Calculations on the reaction O-H* + Y(MeCp)3 → O-Y(MeCp)2* + MeCpH (Y(MeCp)3 = tris(methylcyclopentadienyl)yttrium) at a full inhibitor layer of (dimethylamino)trimethylsilane (bound by SiMe3(NMe2) + H* → SiC3H9* + C2H7N; 2.5 per nm²) on a-HfO$_{2}$ with a surface OH coverage of 6.7 per nm² (1.19 nm² surface unit cell, gas-phase pressure of 10 Pa) with transition-state theory on HSE06-D3(BJ)//r2SCAN+rVV10 (remark: not checked against measurements; a surface atom is drawn up, over an unknown barrier; an unconfirmed saddle; one patch of a glass that a learned potential made; with estimated vibrations) yield a base-10 logarithm of the per-site net rate in s⁻¹ at 150 °C, assuming no competing reactions of -22.7, a base-10 logarithm of the per-site net rate in s⁻¹ at 250 °C, assuming no competing reactions of -19.0 and a base-10 logarithm of the per-site net rate in s⁻¹ at 350 °C, assuming no competing reactions of -16.5.